Computed values

[PBEsol] Cu (Fm-3m, #225), atomic iodine adsorbed on the (111) surface, close-packed A step (square microfacet), unreconstructed vicinal (557) surface, terrace width 12.4 Å, one I per 7.6 Å of step length (remark: the same calculation in r2SCAN+rVV10 missed its lab check): binding energy to the step (from its best terrace site to its best step site, positive if it gathers at steps) = 0.23 eV, change in the step energy per length (on moving the I from the terrace to the step) = -30 meV/Å, log10 of the ratio of its best step site's occupancy to its best terrace site's (dilute Boltzmann estimate at 25 °C) = 3.9, log10 of the ratio of its best step site's occupancy to its best terrace site's (dilute Boltzmann estimate at 200 °C) = 2.4, log10 of the ratio of its best step site's occupancy to its best terrace site's (dilute Boltzmann estimate at 400 °C) = 1.7